Computed values

Within HSE06 with spin–orbit coupling, conduction electrons in AuSnAs (C2) is found to have a Seebeck coefficient S at room temperature and doping concentration 1e+18 cm⁻³ of -347 μV/K, a Seebeck coefficient S at room temperature and doping concentration 1e+19 cm⁻³ of -241 μV/K, a Seebeck coefficient S at room temperature and doping concentration 1e+20 cm⁻³ of -121 μV/K and a Seebeck coefficient S at room temperature and doping concentration 1e+21 cm⁻³ of -41 μV/K.
NiCo3O8 (R-3m) (at 600 K) was studied in r2SCAN+U+rVV10, where its lattice contribution to the thermal conductivity equals 59 W/(m·K), its isotope-pure lattice thermal conductivity (LTC) equals 60 W/(m·K), its lattice thermal conductivity at a crystallite size of 100 nm equals 36 W/(m·K), its thermal diffusivity α (lattice only) equals 16 mm²/s, its volumetric specific heat at constant volume equals 3.75 MJ/(m³ K) and its anharmonic phonon linewidth as a percentage of phonon frequency (weighted by heat capacity) equals 0.62.